Computed values

1. Al3As2Sb (Pmn21), (100) surface, 12.4 Å film: TASK ionization energy 5.51 eV
2. Zn₆S₅Te (No. 5), (100) facet, 5.8-Å-thick slab: DFT-HSE06 ionization energy 6.15 eV
3. NiPdF₆ (No. 148), (112̄0) facet, 12.3-Å-thick slab: DFT-PBEsol ionization energy 8.12 eV
4. GaCdNO (No. 29), (010) facet, 13.8-Å-thick slab: DFT-PBEsol ionization energy 5.14 eV